Simulation summary

[r²SCAN] orthorhombic WCrMn (Imma, no. 74): relative change in magnetic moment per unit volumetric strain, (dM/M)/(dV/V) = 3.93, bulk modulus −V(∂P/∂V) = 231 GPa
[r²SCAN] CrV3S6 (P-1): E_f = -1.1 eV per atom
[r²SCAN] hexagonal Er5Tl3 (P6_3/mcm, no. 193): density of states at the Fermi energy = 1.00 per eV per atom
[r²SCAN] Hf2Nb4C3P3 (C2/c): Hf 5d PDOS at EF (states/eV/Hf atom) = 0.26, Nb 4d PDOS at EF (states/eV/Nb atom) = 0.49, C 2p PDOS at EF (states/eV/C atom) = 0.062, P 3p PDOS at EF (states/eV/P atom) = 0.082
[r²SCAN] orthorhombic Y2Rh4Ga5 (Fmmm, no. 69): CIE L* = 75, CIE a* = -1, b* coordinate in CIELAB colour space = 8, metric chroma C*ab = 8
[r2SCAN+rVV10] monoclinic PdTeSe4 (C2/m, no. 12): intraband plasma frequency = 1.23 eV, root mean square (RMS) electron velocity on the Fermi surface = 3.86 ×10⁵ m/s, ρ0λ product = 131 ×10⁻¹⁶ Ω m², min. plasma freq. = 0.95 eV, maximum plasma energy ħω_p = 1.59 eV, resistivity–mean free path product along the best axis = 86.8 ×10⁻¹⁶ Ω m²
[r²SCAN] HfCoIn (P-62m): average Hf Bader charge = 1.43 e, average Co Bader charge = -1.11 e, average In Bader charge = -0.32 e
[r2SCAN+rVV10] triclinic Y[B(OH)4](SO4)·2H2O (P-1, no. 2): sulfur 3p occupation number per atom = 1.2, normalized first moment of the occupied S 3p projected density of states about the VBM = -6.08 eV, oxygen 2p occupation number per atom = 4.9, normalized first moment of the occupied O 2p projected density of states about the VBM = -3.02 eV